DFT results

When a C atom (in C2H5; bonded to 2 H and C, and to Al of the surface) of reacted GaEt3 (split into C4H10Ga (on Al and N) and C2H5 (on Al)) on bare AlN(10-10) (coverage 1.08 per nm²) is calculated with HSE06 ΔSCF on r²SCAN+rVV10 geometries (remark: its lab check passed, but had no case like this; other products may be lower), the C 1s core-level binding energy (CLBE, from the surface's pre-adsorption vacuum level, aligned to one measured peak) is 287.71 eV. We ran HSE06 ΔSCF on r²SCAN+rVV10 geometries on a C atom (bonded to 3 H and N; one of 6 alike) of intact adsorbed Ga(NMe2)3 on hydroxylated α-Al2O3(0001) (15.3 bridging OH/nm²) (at a coverage of 0.73/nm²) (remark: its lab check passed, but had no case like this) and found that its C 1s core-level binding energy (CLBE, from the surface's pre-adsorption vacuum level, aligned to one measured peak) is 289.79 eV. When a C atom (bonded to 3 H and O) of intact adsorbed MeOH on pristine palladium (111) substrate (at a coverage of 0.95/nm²) is calculated with PBEsol ΔSCF on r²SCAN+rVV10 geometries, the binding energy of the C 1s photoemission line (zero at the Fermi level, calibrated using one measured line) is 285.70 eV. We ran HSE06 ΔSCF on r²SCAN+rVV10 geometries on a C atom (bonded to 3 H and Al; C-Al 1.96 Å) of intact adsorbed AlMe2Cl on α-quartz SiO2(10-10) (vicinal silanol density 7.6 nm⁻²) (at a coverage of 0.76/nm²) (remark: its lab check passed, but had no case like this) and found that its C 1s core-level binding energy (CLBE, from the surface's pre-adsorption vacuum level, aligned to one measured peak) is 288.97 eV. We ran r²SCAN ΔSCF on r²SCAN+rVV10 geometries on a C atom (bonded to H, 2 C and Hf; one of 7 alike) of intact adsorbed Hf(MeCp)2Me(OMe) on pristine molybdenum (110) substrate (at a coverage of 0.65/nm²) (remark: its lab check passed, but had no case like this; partly dissociated, with a bond stretched by over 18%; at best metastable, as a reacted form is lower) and found that its binding energy of the C 1s photoemission line (zero at the Fermi level, calibrated using one measured line) is 284.77 eV. When a C atom (bonded to 3 H and N; one of 8 alike) of intact adsorbed Sn(NMe2)4 on bare MgO (100) substrate (at a coverage of 0.71/nm²) is calculated with HSE06 ΔSCF on r²SCAN+rVV10 geometries (remark: its lab check passed, but had no case like this), the C 1s core-level binding energy (CLBE, from the surface's pre-adsorption vacuum level, aligned to one measured peak) is 290.20 eV. We ran r²SCAN ΔSCF on r²SCAN+rVV10 geometries on a C atom (bonded to 3 H and C; one of 2 alike) of intact adsorbed HNEt2 on bare Ir(111) (coverage 0.98 per nm²) (remark: its lab check passed, but had no case like this) and found that its binding energy of the C 1s photoemission line (zero at the Fermi level, calibrated using one measured line) is 284.46 eV. We ran r²SCAN ΔSCF on r²SCAN+rVV10 geometries on a C atom (in C9H17N2Zr; bonded to 3 H and N; 0.9 Å above the adsorbate-free surface's top heavy atom) of the adsorbed product of the step O-H* + ZrCp(NMe2)3 → O-Zr(C5H5)(NMe2)2* + HNMe2 on hydroxylated bixbyite In2O3(111), with 3.4 bridging OH per nm² (coverage 0.56 per nm²) (remark: its lab check passed, but had no case like this; the product may have lower forms) and found that its C 1s core-level binding energy (CLBE, from the surface's pre-adsorption vacuum level, aligned to one measured peak) is 290.35 eV. We ran PBEsol ΔSCF on r²SCAN+rVV10 geometries on a C atom (bonded to 2 H and 2 C) of intact adsorbed (3-dimethylaminopropyl)dimethylindium on bare Cu(111) (coverage 1.14 per nm²) (remark: its lab check passed, but had no case like this; partly dissociated, with a bond stretched by over 18%; at best metastable, as a reacted form is lower) and found that its binding energy of the C 1s photoemission line (zero at the Fermi level, calibrated using one measured line) is 284.25 eV. We ran HSE06 ΔSCF on r²SCAN+rVV10 geometries on a C atom (in C9H24HfN3; bonded to 3 H and C; one of 3 alike) of the adsorbed product of the step O-H* + Hf(NEtMe)4 → O-Hf(NEtMe)3* + HNEtMe on hydroxylated wurtzite ZnO(10-10) (OH_t 3.0 nm⁻², OH_br 3.0 nm⁻², H2O 3.0 nm⁻²) (at a coverage of 0.75/nm²) (remark: its lab check passed, but had no case like this; the product may have lower forms) and found that its C 1s core-level binding energy (CLBE, from the surface's pre-adsorption vacuum level, aligned to one measured peak) is 289.16 eV. When a C atom (bonded to H and 2 C) of intact adsorbed NiCp2 on bare RuAl (110) substrate (at a coverage of 1.00/nm²) is calculated with PBEsol ΔSCF on r²SCAN+rVV10 geometries (remark: its lab check passed, but had no case like this; partly dissociated, with a bond stretched by over 18%), the binding energy of the C 1s photoemission line (zero at the Fermi level, calibrated using one measured line) is 283.64 eV. We ran PBEsol ΔSCF on HSE06 geometries on an added C atom (bonded to 3 H at 1.09 Å and 1 Si at 1.86 Å; 1.3 Å into the amorphous SiO2 from the Si0.75Ge0.25/SiO2 interface at the channel's lower face) at a Si dangling bond (backed by two Ge and one O) with added CH3 (charge 0; 1.1 Å into the amorphous SiO2 from the Si0.75Ge0.25/SiO2 interface at the channel's lower face) in a stack of HfO2/SiO2 on Si0.75Ge0.25(001) strained to Si (remark: atoms' shifts narrowly missed their lab check; one small model of the interface; the alloy is an ordered stand-in) and found that its C 1s core-level energy below the Si0.75Ge0.25 valence band maximum, with one-point calibration to experiment is 284.09 eV. When a C atom (in C12H10Co2O6; bonded to H, C and 2 Co) of reacted dicobalt hexacarbonyl tert-butylacetylene (rearranged) on pristine aluminum (111) substrate (at a coverage of 0.91/nm²) is calculated with PBEsol ΔSCF on r²SCAN+rVV10 geometries (remark: its lab check passed, but had no case like this; other products may be lower; a charge-transfer final state, so the main line may lie higher), the binding energy of the C 1s photoemission line (zero at the Fermi level, calibrated using one measured line) is 284.17 eV. We ran PBEsol ΔSCF on r²SCAN+rVV10 geometries on a C atom (in C9H21O3Ti; bonded to H, O and 2 C; one of 3 alike) of the adsorbed product of the step Si-H* + Ti(OiPr)4 → Si-Ti(OiPr)3* + iPrOH on Si0.5Ge0.5(100)-(2×1) with the dangling bond of every dimer atom saturated by one H (at a coverage of 0.82/nm²) (remark: its lab check passed, but had no case like this; one random arrangement of the alloy; the product may have lower forms) and found that its C 1s core-level binding energy (CLBE, from the surface's pre-adsorption vacuum level, aligned to one measured peak) is 291.36 eV. When a C atom (in C4H12NSi; bonded to 3 H and N; one of 2 alike) of reacted SiMe3(NMe2) (split into C4H12NSi (on Ta), CH2 (on Ta) and H (on Ta)) on bare θ-TaN(0001), ending in Ta (at a coverage of 1.12/nm²) is calculated with RPBE ΔSCF on r²SCAN+rVV10 geometries (remark: its lab check passed, but had no case like this; the surface is metastable, as it has a lower form; other products may be lower), the binding energy of the C 1s photoemission line (zero at the Fermi level, calibrated using one measured line) is 285.59 eV. When a C atom (in C8H21N2Si; bonded to 3 H and C; one of 4 alike) of reacted SiH2(NEt2)2 (split into C8H21N2Si (on N and Si) and H (on Si)) on bare β-Si3N4(0001) (coverage 0.67 per nm²) is calculated with r²SCAN ΔSCF on r²SCAN+rVV10 geometries (remark: its lab check passed, but had no case like this; the surface is metastable, as it has a lower form; other products may be lower), the C 1s core-level binding energy (CLBE, from the surface's pre-adsorption vacuum level, aligned to one measured peak) is 290.86 eV.